DFT results

Task: estimate the PBE0 result for interstitial O (O_i) in monoclinic zirconium(IV) oxide in P2_1/c, monoclinic.
Answer: transition level above valence band (+2/0) 1.35 eV and transition level above valence band (0/-2) 2.86 eV

Task: estimate the r²SCAN with HSE06 band edges result for a C-on-N substitution (C_N) in tetragonal BeGeN2 in I-42d, tetragonal.
Answer: transition level above valence band (+1/0) 0.55 eV, transition level below conduction band (+1/0) 3.91 eV, transition level above valence band (0/-1) 1.61 eV and transition level below conduction band (0/-1) 2.85 eV

Task: estimate the DD-RSH-CAM result for interstitial O (O_i) in monoclinic cadmium orthoarsenate in P2_1/c, monoclinic.
Answer: transition level above valence band (+2/+1) 1.39 eV, transition level below conduction band (+2/+1) 3.95 eV, transition level above valence band (+1/0) 2.37 eV, transition level below conduction band (+1/0) 2.97 eV, transition level above valence band (0/-2) 3.85 eV and transition level below conduction band (0/-2) 1.49 eV

Task: estimate the r²SCAN+rVV10 with HSE06 band edges result for an Er vacancy (V_Er) in orthorhombic CsErZnSe3 in Cmcm, orthorhombic (remark: further charges may be stable; 4f levels left out).
Answer: transition level above valence band (+1/-1) 0.72 eV, transition level below conduction band (+1/-1) 2.33 eV, transition level above valence band (-2/-3) 1.62 eV and transition level below conduction band (-2/-3) 1.43 eV

Task: estimate the r²SCAN with HSE06 band edges result for a Ga-on-La antisite (Ga_La) in tetragonal strontium lanthanum gallate in I4mm, tetragonal.
Answer: transition level above valence band (+1/0) 0.87 eV, transition level below conduction band (+1/0) 3.92 eV, transition level above valence band (0/-2) 3.67 eV and transition level below conduction band (0/-2) 1.12 eV

Task: estimate the r²SCAN with HSE06 band edges result for a N-on-S substitution (N_S) in hexagonal Dy3AgGeS7 in P6_3, hexagonal (direct coordinates 0.1 0.58 0.65, Wyckoff symbol 6c) (remark: further charges may be stable; 4f levels left out).
Answer: transition level above valence band (+3/-1) 0.40 eV and transition level below conduction band (+3/-1) 2.53 eV

Q: What does r²SCAN give for a complex of a Ge vacancy and an As-on-Ge substitution (V_Ge–As_Ge) in rutile germanium(IV) oxide (remark: As_Ge–v_Ge(+1) can rearrange into a lower defect; the host may rearrange around As_Ge–v_Ge(+1); the host may rearrange around As_Ge–v_Ge(0); As_Ge–v_Ge can rearrange into a lower defect)?
A: The transition level above valence band (+1/0) is 0.28 eV.

Q: What does r²SCAN with HSE06 band edges give for a Fe-on-Ca substitution (Fe_Ca) in monoclinic Ca5Si2N6 in C2/m, monoclinic (Wyckoff position 4i (0.09, 0, 0.71))?
A: The transition level above valence band (+2/+1) is 0.46 eV, the transition level below conduction band (+2/+1) is 3.26 eV, the transition level above valence band (+1/0) is 1.78 eV, the transition level below conduction band (+1/0) is 1.94 eV, the transition level above valence band (0/-1) is 2.92 eV and the transition level below conduction band (0/-1) is 0.80 eV.

Q: What does HSE give for a Cl-on-O substitution (Cl_O) in orthorhombic Sr2PO3N in Pnma, orthorhombic (8d site (0.23, 0.53, 0.33))?
A: The transition level above valence band (+1/-1) is 3.26 eV and the transition level below conduction band (+1/-1) is 1.99 eV.

Task: estimate the DD-RSH-CAM result for interstitial S (S_i) in monoclinic RbIn5S8 in C2/m, monoclinic (remark: further charges may be stable).
Answer: transition level above valence band (+4/+2) 0.63 eV, transition level below conduction band (+4/+2) 2.11 eV, transition level above valence band (+2/0) 1.48 eV and transition level below conduction band (+2/0) 1.26 eV

Q: What does r²SCAN with HSE06 band edges give for a Ta-on-W substitution (Ta_W) in scheelite-type barium tungsten oxide (remark: further charges may be stable)?
A: The transition level above valence band (0/-1) is 1.86 eV and the transition level below conduction band (0/-1) is 4.46 eV.

Task: estimate the DD-RSH-CAM result for H at an interstitial site (H_i) in orthorhombic BiCuS2 in Pnma, orthorhombic (remark: further charges may be stable).
Answer: transition level above valence band (+1/-1) 0.99 eV and transition level below conduction band (+1/-1) 0.48 eV